First-principles data

Ag2SnGeBr6 (#146) by MACE-MPA-0+D3(BJ) (machine-learned potential) -> formation energy -0.75 eV/atom
TiSn3S3Se5 (P3m1) by HISS -> computed direct gap Eg,dir 1.498 eV
Zr2TiPd3Zn6 (Imm2) by SevenNet-0 (machine-learned potential) -> formation energy -0.46 eV/atom
Cd2Zn2S3Te (R3m) by r²SCAN -> atomic volume 24.5 A^3/atom
Lu3C2 (P-3m1) by r²SCAN -> ρ 9.609 g/cm^3, mean nearest-neighbour distance 2.353 Å, lattice parameter a 3.513 Å, cell parameter along the c axis 8.873 Å, average distance from the Lu site to the atoms in its nearest-neighbour shell 2.424 Å
Ba3SiSe4O (#160) by DFT-LDA -> formation energy -1.96 eV/atom
AuAgZn2 (Fm-3m) by rSCAN -> mean density of states in a window of roughly ±0.2 eV centred on EF 0.227 states/eV per atom, avg. Fermi velocity vF 14.93 10⁵ m/s
CsInBr3 (#44) by GGA-PBEsol -> static εr 5.6